Crystal; Space group; Theory; Bulk modulus [GPa]
Sc₃ZnGa₂; P4/mmm, No. 123; GGA-PBEsol; 85